Q: What does r2SCAN+rVV10 give for Ac1 Na3 Sb2 Se6 [C2/m, #12]?
A: The cell volume per atom is 27 Å³/atom.

Task: estimate the r2SCAN+rVV10 result for Mn1 Sc1 Te3 Tl1 [Cmcm, #63].
Answer: magnitude of the Mn spin magnetic moment with spin-orbit coupling 4.16 Bohr magnetons

Task: estimate the r2SCAN result for Ni3 Si2 Y2 [C2/m, #12].
Answer: second-order elastic constant C46 0.6 GPa

Q: What does r2SCAN give for As1 C2 Nb4 Si1 [P-6m2, #187]?
A: The interband contribution to ε_2 at 3 eV is 16 and the interband contribution to ε_2 at 5 eV is 11.